calcium zinc silicide (CaZnSi) (space group P4/nmm, no. 129) by r2SCAN meta-GGA → room-temperature resistivity 43.0 μΩ cm
NiO2 (space group P63mc), +1.5% biaxial strain in the (0001) plane, other dimensions held by DFT-LDA → calculated energy band gap 0.80 eV
zirconium tin platinum sulfide (Zr2Sn2PtS10) (space group P-3m1, no. 164) by PET-OMat-S+D3(BJ) (machine-learned potential) → bulk modulus 42 GPa
cesium cadmium phosphide (CsCd4P3) (space group P4/mmm, no. 123) by DFT (PBEsol) → volume 25.2 Å^3/atom
CaCd2La intermetallic (space group Fm-3m, no. 225) by r2SCAN meta-GGA → volume 29.1 Å^3/atom
yttrium copper phosphide (YCuP) (space group P-62m, no. 189) by vdW-DF-cx (remark: doubtful: it includes the strain energy of another functional's geometry) → formation enthalpy -0.87 eV per atom
lithium thorium tin selenide (Li2ThSnSe4) (space group P2/m, no. 10) by PET-OMat-S+D3(BJ) (machine-learned potential) → volume 23.7 Å^3/atom
AgCu5 intermetallic (space group P4/mmm, no. 123), +1.5% [110] uniaxial strain by SCAN+rVV10 → volume 12.2 Å^3/atom
Ca4H6BrCl (space group C2/m, no. 12), +1.5% (010) biaxial strain, out-of-plane dimension fixed by r2SCAN meta-GGA → average distance from each atom to its closest neighbor 2.422 Å, shortest Ca–neighbor distance in the first coordination shell 2.243 Å, d_max from Ca to its first coordination shell 2.717 Å
Al4C2SSe (space group I-4, no. 82) by mBJ → directionally averaged hole effective mass (harmonic mean) 0.531 m_0
zircon-type GdAsO4, applied [110]–[001] shear of +1.12% by PBE0 → maximum local spin moment 6.947 Bohr magnetons, strain energy per atom 0.311 meV per atom, shearing stress 0.652 GPa
RuCu3Al4 intermetallic (space group P4/mmm, no. 123) by MACE-MPA-0 (machine-learned potential) → formation enthalpy -0.35 eV per atom